First-principles data

Q: What does r2SCAN+rVV10 give for C4H2F2N2O3 (P212121)?
A: The pressure derivative of the band gap is -36.8 meV/GPa, the computed derivative of the band gap with respect to ln V is 0.50 eV, the computed change in the smallest direct energy gap per unit volumetric strain is 0.05 eV and the inverse volume compressibility is 13.7 GPa.

Q: What does DFT-r2SCAN give for cubic AlZnMgCa (F$\bar{4}$3m, cubic)?
A: The Ca 3d contribution to N(E$_F$) in states per eV per Ca atom is 0.28, the Zn 3d contribution to N(E$_F$) in states per eV per Zn atom is 0.005 and the Al 3p contribution to N(E$_F$) in states per eV per Al atom is 0.40.

Q: What does r2SCAN+rVV10 give for monoclinic TaCrSe$_5$ (P2$_1$/m, monoclinic)?
A: The mean Cr Bader volume is 10.4 Å^3, the mean Ta Bader volume is 12.9 Å^3 and the mean Se Bader volume is 25.5 Å^3.

Task: estimate the DFT-r2SCAN result for orthorhombic CuPtCa$_2$ (Amm2, orthorhombic).
Answer: Pt 5d orbital occupancy per atom 9.5, occupied Pt 5d band centre relative to E$_F$ -3.02 eV, Cu 3d orbital occupancy per atom 9.8 and occupied Cu 3d band centre relative to E$_F$ -2.91 eV

Q: What does r2SCAN shifted to the HSE06 gap give for rhombohedral PmBN$_2$ (R$\bar{3}$c, rhombohedral)?
A: The refractive index in the long-wavelength limit is 2.38, the ε$_{inf}$ is 5.66, the refractive index n (λ = 589 nm) is 2.47, the Δn (long-wavelength limit) is 0.083, the 589 nm birefringence is 0.088 and the Abbe value is 20.

Q: What does DFT-r2SCAN give for rhombohedral W$_5$Ti$_2$ (R$\bar{3}$m, rhombohedral)?
A: The reflectance at 450 nm is 52 %, the reflectance at 550 nm is 56 %, the reflectance at 633 nm is 58 % and the reflectance at 650 nm is 59 %.

Task: estimate the DFT-r2SCAN result for ilmenite-type potassium metaantimonate.
Answer: r2SCAN band gap before spin-orbit correction 3.60 eV

Q: What does DFT-r2SCAN give for rhombohedral Pd$_2$Rh$_7$La$_3$ (R$\bar{3}$m, rhombohedral)?
A: The E$_{form}$ is -0.60 eV per atom.